Calculated properties

- hexagonal V$_5$P$_3$ (No. 193): optB88-vdW//rev-vdW-DF2 (remark: not checked against measurements) ΔE$_f$ (from solid V and black phosphorus) -0.74 eV/atom
- elementary step Mo(CO)4* + * → Mo(CO)3* + CO* on Mo(110): RPBE//rev-vdW-DF2 energy barrier for the surface reaction from the adsorbed initial state 0.14 eV